ordered In$_{0.75}$Ga$_{0.25}$Se (space group P3m1, trigonal) / PBE+D3(BJ) / elastic constant C13 11.36 GPa / elastic constant C33 37.65 GPa / elastic constant C44 8.53 GPa / Poisson's ratio (Hill average) 0.270
hexagonal trisodium antimonide (space group P6$_3$/mmc, hexagonal) / r2SCAN / hole mass (harmonic mean over directions) 0.348 m_e